Simulation summary

At the r2SCAN+rVV10 level, rutile TiO<sub>2</sub> (C2/m film, (111) orientation, in-plane lattice interpolated 25% from unstrained toward IrO<sub>2</sub>) (remark: not checked against measurements; its symmetry isn't settled) shows an O-projected weight of the valence band edge of 0.97 and a CBM Ti fraction of 0.97.

At the r2SCAN+rVV10 level, Zr-substituted rutile TiO<sub>2</sub> (1 Zr_Ti per 8-f.u. cell) ((101)-oriented film, in-plane lattice parameters fixed to those of MoO<sub>2</sub>, space group P1) (remark: not checked against measurements; for one orientation of the dopants) shows an O-projected weight of the valence band edge of 0.96 and a CBM Ti fraction of 0.94.

According to r2SCAN+rVV10, SrZrO<sub>3</sub> with the perovskite structure (pseudomorphic (001) layer, equibiaxial strain -3%, crystal symmetry P21/m) (remark: not checked against measurements) has an O-projected weight of the valence band edge of 0.95, a CBM Zr fraction of 0.83, a CBM Sr fraction of 0.10 and a CBM O fraction of 0.07.

At the r2SCAN+rVV10 level, SrTiO<sub>3</sub> with the perovskite structure ((110) film clamped to the lattice of CaRuO3, space group Imm2) (remark: not checked against measurements) shows an O-projected weight of the valence band edge of 0.97 and a CBM Ti fraction of 0.93.

According to r2SCAN+rVV10, MgO:Be (rock salt, 1 Be_Mg in 16 f.u.) (Cm-symmetry film with +2% equibiaxial strain in the (001) plane) (remark: not checked against measurements) has an O-projected weight of the valence band edge of 0.98, a CBM O fraction of 0.50, a CBM Mg fraction of 0.44 and a CBM Be fraction of 0.06.

According to r2SCAN+rVV10, rutile TiO<sub>2</sub> with 2 Y_Ti and 1 V_O per 8-f.u. cell (epitaxial (001) film at 0% biaxial strain, lowest in energy of the configurations tested, Imm2) (remark: not checked against measurements) has an O-projected weight of the valence band edge of 0.99, a CBM Ti fraction of 0.93 and a CBM O fraction of 0.06.

At the r2SCAN+rVV10 level, a (001) superlattice of perovskite SrTiO3 and LaAlO3 (1 and 1 cation planes in turn, stress-free, space group P4bm) (remark: not checked against measurements) shows an O-projected weight of the valence band edge of 0.95 and a CBM Ti fraction of 0.96.

At the r2SCAN+rVV10 level, perovskite SrHfO<sub>3</sub> with 1 Al and 1 Ta both substituting for Hf per 8 formula units (lowest in energy of the arrangements tried, relaxed to σ<sub>ij</sub> = 0, P-1 space group) (remark: not checked against measurements) shows an O-projected weight of the valence band edge of 0.96, a CBM Ta fraction of 0.51, a CBM Hf fraction of 0.35, a CBM O fraction of 0.10 and a CBM Sr fraction of 0.05.

At the r2SCAN+rVV10 level, CaTiO<sub>3</sub> perovskite containing 1 calcium vacancy and 1 oxygen vacancy per 8 formula units (energetically preferred among sampled configurations, mechanically free, P1 structure) (remark: not checked against measurements; functionals give different space groups) shows an O-projected weight of the valence band edge of 0.95, a CBM Ti fraction of 0.94 and a CBM O fraction of 0.05.

According to r2SCAN+rVV10, rutile TiO<sub>2</sub> with 1 Ti replaced by Mg and 2 by Sb in a supercell of 8 formula units (energetically preferred among the configurations studied, mechanically free, space group No. 44 (Imm2)) (remark: not checked against measurements) has an O-projected weight of the valence band edge of 0.99, a CBM Ti fraction of 0.82, a CBM O fraction of 0.11 and a CBM Sb fraction of 0.06.

At the r2SCAN+rVV10 level, rutile TiO<sub>2</sub> with 2 Ga_Ti and 1 V_O per 12-f.u. cell (most stable arrangement identified, unstressed, Pmm2 (No. 25)) (remark: not checked against measurements) shows an O-projected weight of the valence band edge of 0.98, a CBM Ti fraction of 0.86, a CBM Ga fraction of 0.08 and a CBM O fraction of 0.06.

According to r2SCAN+rVV10, rutile TiO2 with 1 Ge for Ti in 8 formula units ((001) film at -2% biaxial strain, space group C2/m) (remark: not checked against measurements) has an O-projected weight of the valence band edge of 0.99, a CBM Ti fraction of 0.89 and a CBM O fraction of 0.07.

According to r2SCAN+rVV10, the Ruddlesden-Popper form of Ca<sub>3</sub>Ti<sub>2</sub>O<sub>7</sub> ((001) film at 0% biaxial strain, space group Cmc21) (remark: not checked against measurements) has an O-projected weight of the valence band edge of 0.96 and a CBM Ti fraction of 0.94.

At the r2SCAN+rVV10 level, (Al, H) co-doped rutile TiO<sub>2</sub> (1 Ti-site Al and 1 interstitial H in 8 f.u.) ((101) film strained to lattice-match IrO<sub>2</sub>, minimum-energy configuration among those sampled, P1 space group) (remark: not checked against measurements; for one orientation of the dopants) shows an O-projected weight of the valence band edge of 0.96, a CBM Ti fraction of 0.95 and a CBM O fraction of 0.05.

At the r2SCAN+rVV10 level, Y/F co-doped SrHfO<sub>3</sub> perovskite (1 Y replacing Hf and 1 F replacing O per 8 f.u.) (energetically preferred among sampled configurations, mechanically free, P1 structure) (remark: not checked against measurements) shows an O-projected weight of the valence band edge of 0.85, an Y-projected weight of the valence band edge of 0.10, a CBM Hf fraction of 0.85, a CBM Sr fraction of 0.10 and a CBM O fraction of 0.05.

According to r2SCAN+rVV10, perovskite SrTiO<sub>3</sub>:Hf (1 Hf_Ti per 4 f.u.) ((001)-oriented film, in-plane lattice parameters fixed to those of LaNiO<sub>3</sub>, space group P4) (remark: not checked against measurements; for one orientation of the dopants) has an O-projected weight of the valence band edge of 0.96 and a CBM Ti fraction of 0.96.